wurtzite Al0.75Sc0.25N with In on 16.7% of the cation sites (stress-free, one quasi-random Al28Sc12In8N48 cell, uniform polarization reversal through the layered hexagonal structure) was studied in r2SCAN+rVV10 (remark: not checked against measurements), where its ferroelectric switching barrier equals 174.9 meV per formula unit, its energy of the switched state referenced to the as-built state, dopants staying on the same sites equals 3.1 meV per formula unit and its ferroelectric polarization Ps along c, half of the total reversal 2P_s equals 115.9 μC cm⁻².
polar orthorhombic (Pca21) Hf0.5Zr0.5O2 with Ga on 6.25% of the cation sites and compensating vacancies on 1.56% of the O sites ((001) film at -2% biaxial strain, one quasi-random Hf15Zr15Ga2O63 cell, uniform polarization reversal through the tetragonal structure) was studied in PBEsol (remark: not checked against measurements), where its ferroelectric switching barrier equals 52.0 meV per formula unit, its energy of the switched state referenced to the as-built state, dopants staying on the same sites equals 36.5 meV per formula unit and its ferroelectric polarization Ps along c, half of the total reversal 2P_s equals 52.9 μC cm⁻².
oxygen-doped wurtzite AlN (12.5% of the anion sites) with 4.17% compensating cation vacancies (stress-free, Al46N42O6 cell, uniform polarization reversal through the layered hexagonal structure) was studied in r2SCAN (remark: not checked against measurements), where its ferroelectric switching barrier equals 200.5 meV per formula unit and its energy of the switched state referenced to the as-built state, dopants staying on the same sites equals 0.0 meV per formula unit.
Within HSE06 on r2SCAN+rVV10 geometries, 6.25% Ce-substituted polar orthorhombic HfO2 (Pca21) with layer-by-layer dopant filling of adjacent cation planes normal to b (stress-free, Hf30Ce2O64 cell, uniform polarization reversal with oxygen crossing the cation planes, through Pbcm) (remark: not checked against measurements) is found to have a ferroelectric switching barrier of 199.2 meV per formula unit.
Within PBEsol, wurtzite AlN alloyed with Be at 2.08% of the metal sites and O at 2.08% of the non-metal sites (stress-free, one quasi-random Al47BeN47O cell, lowest unconstrained path found for polarization reversal in 48 formula units) (remark: not checked against measurements) is found to have a ferroelectric switching barrier of 88.9 meV per formula unit.
Within PBEsol, polar orthorhombic Hf0.5Zr0.5O2 with Ti substituting for 6.25% of the cations ((111) film at -2% biaxial strain, one quasi-random Hf15Zr15Ti2O64 cell, uniform polarization reversal with the polar and spacer layers swapping roles) (remark: not checked against measurements) is found to have a ferroelectric switching barrier of 45.1 meV per formula unit, an energy of the switched state referenced to the as-built state, dopants staying on the same sites of -0.2 meV per formula unit and a ferroelectric polarization Ps along c, half of the total reversal 2P_s of 59.3 μC cm⁻².
Within PBEsol, polar orthorhombic (Pca21) ZrO2 with Ba on 3.12% of the cation sites and compensating vacancies on 1.56% of the O sites ((111) film at +1% biaxial strain, one quasi-random Zr31BaO63 cell, uniform polarization reversal with the polar and spacer layers swapping roles) (remark: not checked against measurements) is found to have a ferroelectric switching barrier of 47.0 meV per formula unit, an energy of the switched state referenced to the as-built state, dopants staying on the same sites of 22.2 meV per formula unit and a ferroelectric polarization Ps along c, half of the total reversal 2P_s of 47.5 μC cm⁻².
Within LDA, polar orthorhombic ZrO2 with Sn substituting for 12.5% of the cations (stress-free, one quasi-random Zr28Sn4O64 cell, uniform polarization reversal through the tetragonal structure) (remark: not checked against measurements) is found to have a ferroelectric switching barrier of 33.8 meV per formula unit, an energy of the switched state referenced to the as-built state, dopants staying on the same sites of -0.4 meV per formula unit and a ferroelectric polarization Ps along c, half of the total reversal 2P_s of 53.1 μC cm⁻².